PBEsol ΔSCF on r2SCAN+rVV10 geometries predicts that a C atom (bonded to 2 H and 2 C; one of 4 alike) of intact adsorbed HexSH on (2×2)-O/Ru(0001) (0.25 ML, hcp hollow) (at a coverage of 0.99/nm²) (remark: its lab check passed, but had no case like this; the hole is probably overscreened in this small cell) has a C 1s binding energy (referenced to the Fermi level, calibrated to one measured line) of 284.78 eV.

r2SCAN ΔSCF on r2SCAN+rVV10 geometries gives a Si atom (bonded to 3 Cl and Si) of intact adsorbed Si2Cl6 on bare amorphous InGaZnO4 (coverage 0.86 per nm²) (remark: its lab check passed, but had no case like this; one small patch, and a learned potential made the glass; at best metastable, as a reacted form is lower) a binding energy Eb of the silicon 2p3/2 level with respect to the vacuum level of the surface without adsorbates (calibrated to one measured line) of 108.27 eV.

r2SCAN predicts that a W interstitial defect in CaF2 (#225) has a distance between W and its nearest neighbor F in the +4 charge state of 2.06 angstrom, a distance between W and its nearest neighbor F in the +3 charge state of 2.13 angstrom, a distance between W and its nearest neighbor F in the +2 charge state of 2.20 angstrom, a distance between W and its nearest neighbor F in the +1 charge state of 2.22 angstrom and a distance between W and its nearest neighbor F in the 0 charge state of 2.24 angstrom.

r2SCAN+rVV10//rev-vdW-DF2 gives the dissociation of adsorbed CH2CHCH into adsorbed CHCHCH and H on the N/Ti-terminated TiN(100) surface (remark: the same calculation in rev-vdW-DF2 missed its lab check) an activation barrier relative to the adsorbed reactant of 1.56 eV.